Simulation summary

r2SCAN gives an In atom (neighbours O at 2.00, 2.01, 2.20, 2.21 and 2.39 Å; nearest metal Zn at 3.08 Å; 3.88 Å from the defect) at an O vacancy (charge +2; the missing O was bonded to 2 Ga and 1 Zn; nearest metals Ga at 1.9 Å, Ga at 2.0 Å, Zn at 2.7 Å, Zn at 2.8 Å and Zn at 3.2 Å) in melt-quenched amorphous InGaZnO4 (quench rate 3 K/ps) (remark: such values missed their lab check, which had only other elements; a learned potential made the glass) a QCC C_Q for In-115 of -473 MHz and a quadrupole asymmetry parameter η of 0.16.